[PBEsol] zirconium monoboride [Pnma, no. 62], in the TiB lattice: bulk modulus B = 373 GPa
[LDA] Ca2Cu [Pnma]: average volume per atom = 26.9 Å³/atom